{"formula": "amorphous SiO2 with 4.1 OH per nm²", "case": "band of the twist of CH2 bonded to two C (mixed with the C-C stretch of CH2 bonded to C and N; rock of CH2 bonded to C and N; the lower in wavenumber of 2 such; one mode per cell) at the reacting site after the step O-H* + SiMe3(NC4H8) → O-SiMe2(NC4H8)* + CH4, 1.5 nm² cell", "xc": "rev-vdW-DF2", "remark": "such values missed their lab check in r2SCAN+rVV10; one small patch, and a learned potential made the glass; the product may have lower forms", "harmonic vibrational frequency [cm⁻¹]": 897}
{"formula": "OH-terminated amorphous InGaZnO4 (6.9 OH nm⁻²)", "case": "band of the W-O stretch of OH bonded to Ga and W (mixed with the bend of OH bonded to Ga and In; one mode per cell) at the reacting site before the step O-H* + O-WF5* → (O)2WF4* + HF (earlier: WF6 binds at O-H and loses F as HF), 1.2 nm² cell", "xc": "r²SCAN+rVV10", "remark": "such values missed their lab check in r2SCAN+rVV10; one small patch, and a learned potential made the glass", "harmonic vibrational frequency [cm⁻¹]": 491, "harmonic frequency with H replaced by D [cm⁻¹]": 467}
{"formula": "cubic BAs", "case": "carbon-for-arsenic substitution, charge -1, Td symmetry, local vibrational mode: the highest of 4, 3-fold degenerate", "xc": "HSE06 at r²SCAN's lattice", "remark": "may lie within the host's longitudinal optical band", "harmonic vibrational frequency (64-site supercell, single k-point) [cm⁻¹]": 747}
{"formula": "OH-terminated amorphous HfO2 (6.7 OH nm⁻²)", "case": "band of the Hf-Cl stretch of Cl bonded to Hf (the lower in wavenumber of 2 such; one mode per cell) at the reacting site after the step O-HfCl3* + H2O → O-HfCl2(OH)* + HCl (earlier: HfCl4 binds at O-H and loses Cl as HCl), 1.2 nm² cell", "xc": "rev-vdW-DF2", "remark": "such values missed their lab check in r2SCAN+rVV10; one small patch, and a learned potential made the glass; the product may have lower forms; less sure, as it couples to atoms that were held", "harmonic vibrational frequency [cm⁻¹]": 304}
{"formula": "Si0.5Ge0.5(100)-(2×1), with one Cl on each dimer atom", "case": "band of the Si-Cl stretch of Cl bonded to Si (4 modes per cell), 1.2 nm² cell", "xc": "rev-vdW-DF2", "remark": "one random arrangement of the alloy", "harmonic freq. (intensity-weighted avg.) [cm⁻¹]": 544}
{"formula": "zinc-blende GaAs", "case": "magnesium–lithium defect pair (Mg_Ga–Li_i), charge 0, C2v symmetry, local vibrational mode: the 2nd highest of 6", "xc": "r2SCAN", "harmonic frequency [cm⁻¹]": 387, "harmonic vibrational frequency (64-site supercell, single k-point) [cm⁻¹]": 374, "harmonic mode frequency ω (defect Li as ⁶Li instead of ⁷Li) [cm⁻¹]": 414, "vibrational frequency in the harmonic approximation with magnesium-26 rather than magnesium-24 in the defect center [cm⁻¹]": 387}
{"formula": "GaN(10-10), with one NH2 on each top Ga and one H on each top N", "case": "band of the scissor of NH2 bonded to Ga and Hf (mixed with the scissor of NH2 bonded to Ga; one mode per cell) at the reacting site after the step N-H* + HfCl4 → N-HfCl3* + HCl, 1.0 nm² cell", "xc": "rev-vdW-DF2", "remark": "the product may have lower forms", "harmonic vibrational frequency [cm⁻¹]": 1506}
{"formula": "cubic Sc2O3", "sg": "Ia-3", "case": "vacancy of O next to interstitial H, charge +1, C1 symmetry, local vibrational mode: the 2nd highest of 3", "xc": "RPBE at r²SCAN's lattice", "remark": "the H fills the vacancy", "harmonic frequency [cm⁻¹]": 947}
{"formula": "clean Mo(110)", "case": "band of the skeletal bend at N bonded to two C and two Mo (mixed with the rock of CH3 bonded to N; symmetric Mo-N stretch of N bonded to two C and two Mo; one mode per cell) at the reacting site before the step NMe2* → MeN=CH2* + H* (earlier: NMe2 is adsorbed alone), 1.1 nm² cell", "xc": "PBEsol", "remark": "such values missed their lab check in r2SCAN+rVV10", "harmonic vibrational frequency [cm⁻¹]": 497}
{"formula": "diamond-cubic Ge", "sg": "Fd-3m", "case": "Al on Ge's site next to N on Ge's site, at the measured lattice, charge -2, Cs symmetry, local vibrational mode: the highest of 5, shared by the defect's N and Al", "xc": "RPBE", "remark": "the cell may be too small", "harmonic vibrational frequency (64-site supercell, single k-point) [cm⁻¹]": 634}
{"formula": "zinc-blende CdTe", "sg": "F-43m", "case": "fluorine-for-tellurium substitution, charge +1, C2v symmetry, local vibrational mode: the 2nd highest of 2", "xc": "HSE06 at r²SCAN's lattice", "harmonic vibrational frequency (64-site supercell, single k-point) [cm⁻¹]": 202}
{"formula": "β-Si3N4(0001) covered with NH2 (6.0 nm⁻²) and NH (6.0 nm⁻²)", "case": "band of the symmetric N-H stretch of hydrogen-bonded NH2 bonded to Ru and Si (one mode per cell) at the reacting site after the step Ru(dmbd)(CO)3 → Ru(dmbd)(CO)2* + CO (dmbd = 2,3-dimethylbutadiene), 1.5 nm² cell", "xc": "PBEsol", "remark": "such values missed their lab check in r2SCAN+rVV10; the product may have lower forms", "harmonic vibrational frequency [cm⁻¹]": 3224}
{"formula": "otherwise clean Si0.75Ge0.25(001)-2×1", "case": "band of the Si-H stretch of SiH bonded to three Si (one mode per cell) at the reacting site before the step Cl* + H* → HCl(g) (at neighbouring atoms of two dimers in one row (Si-Cl and Si-H)), 2.4 nm² cell", "xc": "r²SCAN+rVV10", "harmonic vibrational frequency [cm⁻¹]": 2178, "anharmonic frequency (Morse estimate) [cm⁻¹]": 2099, "harmonic frequency with H replaced by D [cm⁻¹]": 1567}
{"formula": "otherwise hydrogen-terminated Si(110) surface", "case": "band of the antisymmetric Si-H stretch of SiH3 bonded to Ge (one mode per cell) at the reacting site after the step Si2H6(g) → SiH3* + SiH3* (at two bonded surface atoms (bare Si and bare Ge)), 1.3 nm² cell", "xc": "PBEsol", "remark": "the product may have lower forms", "harmonic vibrational frequency [cm⁻¹]": 2141}
{"formula": "bare Rh(111)", "case": "band of the antisymmetric deformation of CH3 bonded to three Rh (2 modes per cell) at the reacting site after the step InMe3 → InMe2* + Me*, 1.0 nm² cell", "xc": "r²SCAN+rVV10", "remark": "such values missed their lab check in r2SCAN+rVV10; the product may have lower forms", "harmonic freq. (intensity-weighted avg.) [cm⁻¹]": 1302, "harmonic frequency with H replaced by D [cm⁻¹]": 947}
{"formula": "hydroxylated α-Al2O3(0001) surface with 15.3 bridging OH groups per nm²", "case": "band of the Hf-Cl stretch of Cl bonded to Hf (one mode per cell) at the reacting site before the step O-H* + (O)2HfCl2* → (O)3HfCl* + HCl (earlier: HfCl4 binds at O-H and loses Cl as HCl, then the grafted group loses Cl as HCl to another O-H), 1.4 nm² cell", "xc": "rev-vdW-DF2", "remark": "such values missed their lab check in r2SCAN+rVV10; less sure, as it couples to atoms that were held", "harmonic vibrational frequency [cm⁻¹]": 320}
{"formula": "clean Ir(111)", "case": "band of the C-C stretch of CH bonded to two C and Pt (mixed with the bend of CH bonded to two C and Pt; the 3rd highest in wavenumber of 3 such; one mode per cell) at the reacting site after the step Pt(MeCp)Me3 → C9H15Pt* + H* (Pt(MeCp)Me3 dissociates at a C-H bond of the ring's methyl), 1.0 nm² cell", "xc": "PBEsol", "remark": "such values missed their lab check in r2SCAN+rVV10; the product may have lower forms", "harmonic vibrational frequency [cm⁻¹]": 950}
{"formula": "4H-SiC", "case": "gallium–silicon defect pair (Ga_Si–Si_C), 4H polytype, charge 0, Cs symmetry, local vibrational mode: the 2nd highest of 2, in a phonon gap", "xc": "HSE06 at r²SCAN's lattice", "remark": "its lab check passed, but had no case like this", "harmonic frequency [cm⁻¹]": 663}
{"formula": "clean Co(0001)", "case": "band of the Mo-Cl stretch of Cl bonded to two Co and Mo (one mode per cell) at the reacting site after the step MoCl5 → MoCl4* + Cl*, 0.8 nm² cell", "xc": "r²SCAN+rVV10", "remark": "such values missed their lab check in r2SCAN+rVV10; the product may have lower forms", "harmonic vibrational frequency [cm⁻¹]": 306}
{"formula": "B4 ZnO", "case": "copper–silicon defect pair (Cu_Zn–Si_Zn), charge +2, C1 symmetry, local vibrational mode: the highest of 4, mainly a stretch of O-Si", "xc": "RPBE at r²SCAN's lattice", "remark": "its lab check passed, but had no case like this", "harmonic frequency [cm⁻¹]": 874}
{"formula": "rhombohedral perovskite LaAlO3", "case": "vacancy–hydrogen defect pair (V_La–H_i), charge -2, C2 symmetry, local vibrational mode: the highest of 2, mainly a stretch of O-H", "xc": "r2SCAN", "harmonic frequency [cm⁻¹]": 3674, "harmonic wavenumber with deuterium substituted for the hydrogen atom of the defect [cm⁻¹]": 2673, "harmonic vibrational frequency with ¹⁸O substituted for ¹⁶O at an O site 0.97 Å from the defect H atom [cm⁻¹]": 3662}
{"formula": "B3 AlAs", "case": "carbon–vacancy defect pair (C_As–V_As), charge 0, Cs symmetry, local vibrational mode: the 9th highest of 11 found about its light atoms, mostly of atoms other than the defect's C, in a phonon gap", "xc": "r2SCAN", "remark": "its lab check passed, but had no case like this; the defect has a further local mode, which wasn't calculated", "harmonic frequency [cm⁻¹]": 265, "ω_harm (¹²C → ¹³C at the defect's C) [cm⁻¹]": 264}
{"formula": "C-type Y2O3", "case": "vacancy–hydrogen defect pair (V_O–H_i), charge +1, C1 symmetry, local vibrational mode: the 2nd highest of 3", "xc": "HSE06 at r²SCAN's lattice", "remark": "the H fills the vacancy", "harmonic frequency [cm⁻¹]": 868}